Computed values

Task: estimate the HSE result for the (100) surface of ordered Hg0.6Zn0.4Te [C2, monoclinic] (film 5.0 angstroms in thickness).
Answer: computed smallest direct gap 2.643 eV

Task: estimate the HISS+SOC result for the (11-20) surface of potassium hexafluorobromate [R-3m, rhombohedral] (film 3.8 angstroms in thickness).
Answer: computed smallest direct gap 5.700 eV